Formula	Space group	Case	Functional	Dissolution energy of copper [eV]	Enthalpy of solution of Cu at saturation [eV]	ΔV per Cu atom [Å3]	Heat of solution at saturation minus that from the element [eV]
VTi₂C₃	Immm	dilute Cu dopant	r²SCAN	2.88	2.88	9.4	0.00
VTa₃N₄	P6̄m2	dilute Cu dopant	r²SCAN	2.32	2.32	-1.9	0.00
ReB2-type MnB₂	-	dilute Cu dopant	r²SCAN	1.55	1.55	3.1	0.00
CoFeB	Ima2	dilute Cu dopant	r²SCAN	0.62	0.62	1.1	0.00
Hf₄C₃N	Pm3̄m	dilute Cu dopant	r²SCAN	2.04	2.17	8.8	0.13
Zr₂HfN₂	R3̄m	dilute Cu dopant	r²SCAN	1.87	2.32	11.1	0.45
VTaB₂	Cmcm	dilute Cu dopant	PBEsol	2.07	2.07	7.9	0.00
Fe₃CoN₄	P4̄3m	dilute Cu dopant	r²SCAN	0.89	0.89	-0.6	0.00